Compound, Space group, Functional, Remark, Mixing energy relative to Cu2GeSeTe2 and Cu2GeSTe2 in the Imm2 structure [meV per atom]
Cu4Ge2SeSTe4, Cm, PBEsol+D3(BJ), doubtful: it includes the strain energy of another functional's geometry, 1.243